When gold diffusing interstitially in Ge (path: the lowest for long-range travel, charge +1) is calculated with PBEsol (remark: an unconfirmed saddle; the same calculation in r2SCAN missed its lab check), the migration volume (positive if pressure raises the barrier) is -2.8 Å³, the biaxial strain sensitivity of the activation energy for migration, (001) plane, tension positive is 14 meV/%, the (∂Em/∂ε)_min over orientations, uniaxial stress along [110], tension positive is 7 meV/% and the largest (most positive) strain coefficient of the migration energy among orientations, under uniaxial tension along [110] is 7 meV/%. We ran r²SCAN on F migration by the interstitial mechanism in zinc-blende GaAs in F-43m (path: the lowest for long-range travel, charge -1) (remark: this method missed its lab check) and found that its migration volume (positive if pressure raises the barrier) is 0.9 Å³, its biaxial strain sensitivity of the activation energy for migration, (001) plane, tension positive is -5 meV/%, its (∂Em/∂ε)_min over orientations, uniaxial stress along [110], tension positive is -29 meV/% and its largest (most positive) strain coefficient of the migration energy among orientations, under uniaxial tension along [110] is 24 meV/%. We ran PBEsol on helium diffusing interstitially in zinc-blende Si0.5Ge0.5 in F-43m (an ordered alloy, path: the lowest for long-range travel, charge 0) (remark: a rival form or path lies close; not checked against measurements) and found that its migration volume (positive if pressure raises the barrier) is 2.5 Å³, its biaxial strain sensitivity of the activation energy for migration, (001) plane, tension positive is -15 meV/%, its (∂Em/∂ε)_min over orientations, uniaxial stress along [110], tension positive is -26 meV/% and its largest (most positive) strain coefficient of the migration energy among orientations, under uniaxial tension along [110] is 11 meV/%. We ran RPBE on molybdenum-vacancy-assisted migration of molybdenum-site copper in Mo (path: the lowest for long-range travel) (remark: the same calculation in PBEsol missed its lab check) and found that its migration volume (positive if pressure raises the barrier) is -0.3 Å³, its strain derivative of the migration barrier for biaxial strain in the (110) plane (tensile positive), minimum over orientations is -40 meV/%, its biaxial strain sensitivity of the activation energy for migration, (110) plane, tension positive, signed maximum over orientations is 42 meV/%, its (∂Em/∂ε)_min over orientations, uniaxial stress along [100], tension positive is -15 meV/% and its largest (most positive) strain coefficient of the migration energy among orientations, under uniaxial tension along [100] is 11 meV/%. We ran PBEsol on calcium diffusing interstitially in m-HfO2 (path: the lowest for long-range travel within one plane, charge +2) (remark: a rival form or path lies close; not checked against measurements) and found that its migration volume (positive if pressure raises the barrier) is 8.1 Å³, its biaxial strain sensitivity of the activation energy for migration, (001) plane, tension positive is -84 meV/% and its strain coefficient of the migration energy under uniaxial tension along [100] is -64 meV/%. We ran PBEsol on Pt migration by the vacancy mechanism in Cu in Fm-3m (path: the lowest for long-range travel, on Cu's site, paired with a vacancy of Cu) (remark: this method missed its lab check) and found that its migration volume (positive if pressure raises the barrier) is 0.7 Å³, its strain derivative of the migration barrier for biaxial strain in the (111) plane (tensile positive), minimum over orientations is -29 meV/%, its biaxial strain sensitivity of the activation energy for migration, (111) plane, tension positive, signed maximum over orientations is 10 meV/%, its (∂Em/∂ε)_min over orientations, uniaxial stress along [100], tension positive is -74 meV/% and its largest (most positive) strain coefficient of the migration energy among orientations, under uniaxial tension along [100] is 35 meV/%. We ran PBEsol on bromine diffusing interstitially in cubic diamond (C) (path: the lowest for long-range travel, charge +1) (remark: the same calculation in r2SCAN missed its lab check) and found that its migration volume (positive if pressure raises the barrier) is -0.1 Å³, its strain derivative of the migration barrier for biaxial strain in the (001) plane (tensile positive), minimum over orientations is -29 meV/%, its biaxial strain sensitivity of the activation energy for migration, (001) plane, tension positive, signed maximum over orientations is 22 meV/%, its (∂Em/∂ε)_min over orientations, uniaxial stress along [110], tension positive is -261 meV/% and its largest (most positive) strain coefficient of the migration energy among orientations, under uniaxial tension along [110] is 282 meV/%. When silicon-vacancy-assisted migration of silicon-site tellurium in Si (path: the lowest for long-range travel, charge 0) is calculated with HSE06 (remark: a change of spin could lower the barrier; the same calculation in r2SCAN missed its lab check), the migration volume (positive if pressure raises the barrier) is -9.6 Å³, the strain derivative of the migration barrier for biaxial strain in the (001) plane (tensile positive), minimum over orientations is 58 meV/%, the biaxial strain sensitivity of the activation energy for migration, (001) plane, tension positive, signed maximum over orientations is 86 meV/%, the (∂Em/∂ε)_min over orientations, uniaxial stress along [110], tension positive is -22 meV/% and the largest (most positive) strain coefficient of the migration energy among orientations, under uniaxial tension along [110] is 94 meV/%. When S migration by the vacancy mechanism in monoclinic ZrO2 in P21/c (path: the lowest for long-range travel within one plane, on O's site, paired with a vacancy of O, charge +2) is calculated with PBEsol (remark: a rival form or path lies close; not checked against measurements), the migration volume (positive if pressure raises the barrier) is 2.2 Å³, the biaxial strain sensitivity of the activation energy for migration, (001) plane, tension positive is 4 meV/% and the strain coefficient of the migration energy under uniaxial tension along [100] is 53 meV/%. When arsenic diffusing interstitially in beta-Ga2O3 (path: the lowest for long-range travel along one line, charge +3) is calculated with PBEsol (remark: a rival form or path lies close; not checked against measurements), the migration volume (positive if pressure raises the barrier) is -7.2 Å³, the biaxial strain sensitivity of the activation energy for migration, (001) plane, tension positive is 327 meV/% and the strain coefficient of the migration energy under uniaxial tension along [100] is 92 meV/%. We ran r²SCAN on lanthanum-vacancy-assisted migration of lanthanum-site zinc in hexagonal La2O3 in P-3m1 (path: the lowest for long-range travel within one plane, charge -4) (remark: the pair may not be bound; a rival form or path lies close; not checked against measurements) and found that its migration volume (positive if pressure raises the barrier) is 5.5 Å³, its biaxial strain sensitivity of the activation energy for migration, (001) plane, tension positive is 110 meV/%, its (∂Em/∂ε)_min over orientations, uniaxial stress along [100], tension positive is -12 meV/% and its largest (most positive) strain coefficient of the migration energy among orientations, under uniaxial tension along [100] is 54 meV/%. We ran HSE06 on oxygen-vacancy-assisted migration of oxygen-site carbon in bixbyite In2O3 in Ia-3 (path: the lowest for long-range travel, charge 0) (remark: depends on the cell's size; a rival form or path lies close; not checked against measurements) and found that its migration volume (positive if pressure raises the barrier) is 1.9 Å³, its strain derivative of the migration barrier for biaxial strain in the (001) plane (tensile positive), minimum over orientations is -195 meV/%, its biaxial strain sensitivity of the activation energy for migration, (001) plane, tension positive, signed maximum over orientations is 100 meV/%, its (∂Em/∂ε)_min over orientations, uniaxial stress along [110], tension positive is -88 meV/% and its largest (most positive) strain coefficient of the migration energy among orientations, under uniaxial tension along [110] is 59 meV/%. When sulfur diffusing interstitially in 4H-SiC (path: the lowest for long-range travel within one plane, charge 0) is calculated with HSE06 (remark: a rival form or path lies close; not checked against measurements), the migration volume (positive if pressure raises the barrier) is 0.7 Å³, the biaxial strain sensitivity of the activation energy for migration, (001) plane, tension positive is -7 meV/%, the (∂Em/∂ε)_min over orientations, uniaxial stress along [100], tension positive is -6 meV/% and the largest (most positive) strain coefficient of the migration energy among orientations, under uniaxial tension along [100] is 3 meV/%. When cobalt diffusing interstitially in anatase TiO2 (path: the lowest for long-range travel, charge +3) is calculated with PBEsol (remark: a rival form or path lies close; not checked against measurements), the migration volume (positive if pressure raises the barrier) is 1.5 Å³. We ran PBEsol on tantalum-vacancy-assisted migration of tantalum-site copper in body-centered cubic Ta (path: the lowest for long-range travel) (remark: this method missed its lab check) and found that its migration volume (positive if pressure raises the barrier) is 2.3 Å³, its biaxial strain sensitivity of the activation energy for migration, (110) plane, tension positive is -28 meV/% and its strain coefficient of the migration energy under uniaxial tension along [100] is -8 meV/%. When chromium diffusing interstitially in alpha-quartz SiO2 in P3_221 (path: the lowest for long-range travel along one line, charge 0) is calculated with PBEsol (remark: a rival form or path lies close; not checked against measurements), the migration volume (positive if pressure raises the barrier) is -12.8 Å³. When boron diffusing interstitially in GaN (path: the lowest for long-range travel within one plane, charge +1) is calculated with PBEsol (remark: a rival form or path lies close; not checked against measurements), the migration volume (positive if pressure raises the barrier) is -4.4 Å³, the biaxial strain sensitivity of the activation energy for migration, (001) plane, tension positive is 245 meV/%, the (∂Em/∂ε)_min over orientations, uniaxial stress along [100], tension positive is 45 meV/% and the largest (most positive) strain coefficient of the migration energy among orientations, under uniaxial tension along [100] is 157 meV/%. When titanium-vacancy-assisted migration of titanium-site tantalum in C54 TiSi2 (path: the lowest for long-range travel) is calculated with RPBE (remark: a rival form or path lies close; not checked against measurements), the migration volume (positive if pressure raises the barrier) is 10.4 Å³, the biaxial strain sensitivity of the activation energy for migration, (001) plane, tension positive is -128 meV/% and the strain coefficient of the migration energy under uniaxial tension along [100] is -29 meV/%. When nitrogen diffusing interstitially in quartz-type GeO2 (path: the lowest for long-range travel, charge -1) is calculated with r²SCAN (remark: a rival form or path lies close; not checked against measurements), the migration volume (positive if pressure raises the barrier) is -8.7 Å³, the biaxial strain sensitivity of the activation energy for migration, (001) plane, tension positive is 50 meV/%, the (∂Em/∂ε)_min over orientations, uniaxial stress along [100], tension positive is 0 meV/% and the largest (most positive) strain coefficient of the migration energy among orientations, under uniaxial tension along [100] is 33 meV/%. When iridium-vacancy-assisted migration of iridium-site tin in Ir (path: the lowest for long-range travel) is calculated with PBEsol (remark: this method missed its lab check), the migration volume (positive if pressure raises the barrier) is 3.1 Å³, the strain derivative of the migration barrier for biaxial strain in the (111) plane (tensile positive), minimum over orientations is -148 meV/%, the biaxial strain sensitivity of the activation energy for migration, (111) plane, tension positive, signed maximum over orientations is -91 meV/%, the (∂Em/∂ε)_min over orientations, uniaxial stress along [100], tension positive is -176 meV/% and the largest (most positive) strain coefficient of the migration energy among orientations, under uniaxial tension along [100] is 39 meV/%. We ran PBEsol on Cu migration by the interstitial mechanism in HfZrO4 in Pc (an ordered alloy, path: the lowest for long-range travel along one line, charge +1) (remark: a rival form or path lies close; not checked against measurements) and found that its migration volume (positive if pressure raises the barrier) is 2.5 Å³, its biaxial strain sensitivity of the activation energy for migration, (001) plane, tension positive is -69 meV/% and its strain coefficient of the migration energy under uniaxial tension along [100] is -57 meV/%. When Sn migration by the vacancy mechanism in alpha-Ti in P63/mmc (path: the lowest for long-range travel within one plane, on Ti's site, paired with a vacancy of Ti) is calculated with PBEsol (remark: a rival form or path lies close; this method missed its lab check), the migration volume (positive if pressure raises the barrier) is -1.9 Å³, the biaxial strain sensitivity of the activation energy for migration, (001) plane, tension positive is 14 meV/%, the (∂Em/∂ε)_min over orientations, uniaxial stress along [100], tension positive is -40 meV/% and the largest (most positive) strain coefficient of the migration energy among orientations, under uniaxial tension along [100] is 69 meV/%. When boron-vacancy-assisted migration of boron-site indium in c-BN (path: the lowest for long-range travel, charge -3) is calculated with r²SCAN (remark: a rival form or path lies close; not checked against measurements), the migration volume (positive if pressure raises the barrier) is 0.4 Å³, the strain derivative of the migration barrier for biaxial strain in the (001) plane (tensile positive), minimum over orientations is -142 meV/%, the biaxial strain sensitivity of the activation energy for migration, (001) plane, tension positive, signed maximum over orientations is 186 meV/%, the (∂Em/∂ε)_min over orientations, uniaxial stress along [110], tension positive is -123 meV/% and the largest (most positive) strain coefficient of the migration energy among orientations, under uniaxial tension along [110] is 127 meV/%. When O migration by the interstitial mechanism in zinc-blende InP in F-43m (path: the lowest for long-range travel, charge 0) is calculated with r²SCAN (remark: this method missed its lab check), the migration volume (positive if pressure raises the barrier) is -3.4 Å³, the strain derivative of the migration barrier for biaxial strain in the (001) plane (tensile positive), minimum over orientations is -9 meV/%, the biaxial strain sensitivity of the activation energy for migration, (001) plane, tension positive, signed maximum over orientations is 57 meV/%, the (∂Em/∂ε)_min over orientations, uniaxial stress along [110], tension positive is -4 meV/% and the largest (most positive) strain coefficient of the migration energy among orientations, under uniaxial tension along [110] is 30 meV/%. When nickel-vacancy-assisted migration of nickel-site cobalt in MnP-type NiSi (path: the lowest for long-range travel along one line) is calculated with r²SCAN (remark: a rival form or path lies close; not checked against measurements), the migration volume (positive if pressure raises the barrier) is 3.1 Å³, the biaxial strain sensitivity of the activation energy for migration, (001) plane, tension positive is -148 meV/% and the strain coefficient of the migration energy under uniaxial tension along [100] is -37 meV/%. When aluminum-vacancy-assisted migration of aluminum-site germanium in AlN (path: the lowest for long-range travel within one plane, charge -2) is calculated with r²SCAN (remark: a rival form or path lies close; not checked against measurements), the migration volume (positive if pressure raises the barrier) is -1.4 Å³, the biaxial strain sensitivity of the activation energy for migration, (001) plane, tension positive is 83 meV/%, the (∂Em/∂ε)_min over orientations, uniaxial stress along [100], tension positive is -27 meV/% and the largest (most positive) strain coefficient of the migration energy among orientations, under uniaxial tension along [100] is 142 meV/%. We ran r²SCAN on nitrogen diffusing interstitially in ZnO (path: the lowest for long-range travel, charge +1) (remark: a rival form or path lies close; not checked against measurements) and found that its migration volume (positive if pressure raises the barrier) is -3.6 Å³. We ran r²SCAN on boron diffusing interstitially in Ag (path: the lowest for long-range travel) (remark: the same calculation in PBEsol missed its lab check) and found that its migration volume (positive if pressure raises the barrier) is 3.6 Å³, its strain derivative of the migration barrier for biaxial strain in the (111) plane (tensile positive), minimum over orientations is -117 meV/%, its biaxial strain sensitivity of the activation energy for migration, (111) plane, tension positive, signed maximum over orientations is 66 meV/%, its (∂Em/∂ε)_min over orientations, uniaxial stress along [100], tension positive is -29 meV/% and its largest (most positive) strain coefficient of the migration energy among orientations, under uniaxial tension along [100] is 48 meV/%. When arsenic diffusing interstitially in zircon-type HfSiO4 (path: the lowest for long-range travel along one line, charge -1) is calculated with r²SCAN (remark: a rival form or path lies close; not checked against measurements), the migration volume (positive if pressure raises the barrier) is 0.0 Å³, the biaxial strain sensitivity of the activation energy for migration, (001) plane, tension positive is -109 meV/%, the (∂Em/∂ε)_min over orientations, uniaxial stress along [100], tension positive is -127 meV/% and the largest (most positive) strain coefficient of the migration energy among orientations, under uniaxial tension along [100] is 23 meV/%. When germanium diffusing interstitially in alpha-Al2O3 (path: the lowest for long-range travel, charge +4) is calculated with HSE06 (remark: a rival form or path lies close; not checked against measurements), the migration volume (positive if pressure raises the barrier) is 7.3 Å³, the biaxial strain sensitivity of the activation energy for migration, (001) plane, tension positive is -26 meV/%, the (∂Em/∂ε)_min over orientations, uniaxial stress along [100], tension positive is -67 meV/% and the largest (most positive) strain coefficient of the migration energy among orientations, under uniaxial tension along [100] is 20 meV/%. When indium diffusing interstitially in rutile SnO2 (path: the lowest for long-range travel along one line, charge +3) is calculated with HSE06 (remark: a rival form or path lies close; not checked against measurements), the migration volume (positive if pressure raises the barrier) is 0.4 Å³, the biaxial strain sensitivity of the activation energy for migration, (001) plane, tension positive is -20 meV/% and the strain coefficient of the migration energy under uniaxial tension along [100] is -4 meV/%. We ran PBEsol on ruthenium-vacancy-assisted migration of ruthenium-site gallium in Ru (path: the lowest for long-range travel) (remark: a rival form or path lies close; this method missed its lab check) and found that its migration volume (positive if pressure raises the barrier) is 1.9 Å³, its biaxial strain sensitivity of the activation energy for migration, (001) plane, tension positive is -68 meV/%, its (∂Em/∂ε)_min over orientations, uniaxial stress along [100], tension positive is -64 meV/% and its largest (most positive) strain coefficient of the migration energy among orientations, under uniaxial tension along [100] is 52 meV/%.